First-principles data

Task: estimate the r2SCAN result for interstitial Ag at the perfect screw dislocation in Ge (space group Fd-3m) (Burgers vector 1/2⟨110⟩, line along ⟨110⟩, core structure: glide set, reconstructed with a double period, one defect per 16.1 Å of line) (remark: this method missed its lab check in Si; the clean core has a lower form, which was corrected for; the clean dislocation would itself be charged).
Answer: binding energy to the dislocation (positive if they attract, charge +1) 1.35 eV